First-principles data

Crystal	Theory	Remark	Barrier for descending the step by a hop, from its upper edge [eV]
a single Mo adatom at a B step (with a triangular microfacet) of Ti(0001)	PBEsol	the same calculation in r2SCAN+rVV10 missed its lab check on barriers; the adatom is metastable, as it's lower once it enters or rearranges the surface; it may sink or react before it hops; a lower route may have been missed; the program warned about an electronic state	1.892